First-principles data

HSE06@PBE predicts that the (100) face of wurtzite-derived magnesium germanium nitride (13.7 Å thick film) has an electron affinity χ of 3.06 eV.
HSE06@PBE gives the (0001) face of corundum-type indium sesquioxide (7.3 Å thick film) an electron affinity χ of 4.67 eV. In the lab, In2O3 (Ia-3) shows an electron affinity of 4.5 eV.
r2SCAN meta-GGA gives the (010) face of monoclinic caustic soda (#11) (8.4 Å thick film) an electron affinity χ of 1.19 eV.
DFT (PBE) predicts that the (110) face of ordered chalcopyrite zinc tin diphosphide (7.9 Å thick film) has an electron affinity χ of 4.42 eV. Experiment gives ZnSnP2 (chalcopyrite, I-42d) an electron affinity of 4.25 eV.